Computed values

MgHg3Te4 (space group P3m1, #156) by BLYP → lowest Γ-point phonon frequency excluding acoustic modes (imaginary reported as negative) 20.25 cm-1
PbHOBr (space group P6_3mc, #186) by vdW-DF2 → lowest Γ-point phonon frequency excluding acoustic modes (imaginary reported as negative) 23.97 cm-1
Nb3CrC4 (space group Pm-3m, #221), +1% biaxial strain in the (001) plane by HSE06 → lowest Γ-point phonon frequency excluding acoustic modes (imaginary reported as negative) 197.0 cm-1
MgZnO2 (space group P4/mmm), +3% uniaxial strain along [110] by PBEsol → lowest Γ-point phonon frequency excluding acoustic modes (imaginary reported as negative) 145.1 cm-1, directionally averaged lattice thermal conductivity κ_L at 300 K 12.64 W m-1 K-1, basal-plane (⊥ c) lattice thermal conductivity at T = 300 K 12.86 W m-1 K-1, κ_l,avg (300 K, no isotope scattering) 12.89 W m-1 K-1